DFT results

| Formula | Symmetry | Functional | Hole effective mass (harmonic mean over directions) [m_0] | Total-energy difference E − E(ordered Amm2) [meV atom⁻¹] |
|---|---|---|---|---|
| ordered In0.5Ga0.5BP2 | P1 | r2SCAN meta-GGA | 0.244 | -6.864 |